DFT results

* ordered ZrTe0.5Se1.5, atomically thin sheet: PBEsol ΔE_mix vs. isostructural 2D ZrSe2 and 2D ZrTe2 0.403 meV atom⁻¹